| crystal | symmetry | system | functional | net magnetic moment [μB per atom] |
|---|---|---|---|---|
| Hf3VS8 | P-3m1 | (0001)-plane biaxial strain: -1% | LDA+U | 0.11 |